MACE-MPA-0 (machine-learned potential) gives HoScSb2 (R-3m) an enthalpy of formation of -1.02 eV per atom.

PBE0@PBE gives 1T-HfS2 (P-3m1) a computed smallest direct gap of 3.451 eV.

PET-OMat-S (machine-learned potential) predicts that TiNbW2Al12 (I4/mmm) has a Hill shear modulus of 79.41 GPa, a VRH-averaged elastic modulus E of 197.6 GPa, a maximum zone-centre phonon frequency ω_max of the modelled cell of 410.4 cm^-1 and an E_mix (ref. TiWAl6 and NbWAl6, both P4/mmm) of -1.175 meV atom⁻¹.

PBEsol predicts that Mo3Sn (P6_3/mmc) has a unit cell dimension a of 5.700 Å, a c lattice constant of 4.671 Å, a mass density of 10.27 g/cm³, a mean nearest-neighbor separation of 2.723 Å and a smallest interatomic separation of 2.680 Å.

PET-OMat-S+D3(BJ) (machine-learned potential) gives a 2D form of MoSeTe (P6_3mc) (1 ML) an enthalpy of formation of -0.34 eV per atom.

PBEsol predicts that Pb3S2Se (P-3m1) has an enthalpy of formation of -0.55 eV per atom.

PBEsol gives a neutral Hf monovacancy (site 4 of 4) in a sheet of Hf6Ta2TeSSe14 (supercell of 24 atoms) an electron work function of 5.82 eV.

r²SCAN gives A15 Nb3Pt (Pm-3n) (remark: doubtful) a DOS near E_F (about ±0.4 eV) of 0.990 states/eV per atom.

MACE-MPA-0+D3(BJ) (machine-learned potential) predicts that an In3Ga2P2As3(11-20) slab (R3m) (8.4 Å thick) has a specific surface energy of 0.67 J m⁻².

MACE-MPA-0 (machine-learned potential) gives Sr4Nb2TiPbO12 (P4/mmm) an enthalpy of formation of -2.74 eV per atom.

PBE predicts that substitutional Si on the Al site (site 2 of 4) in TiTaAl4 (Imma) (1/16 substitution) has an energy of substitution of 0.13 eV.

HSE06@PBE predicts that a 2D form of ordered Sb2Se1.5Te1.5 (Pmn2_1) (1 ML) has a computed band gap E_g of 0.68 eV. When bulk Sb2Se1.5Te1.5 (alloy) is measured, the optical gap is 0.09 eV (optical properties).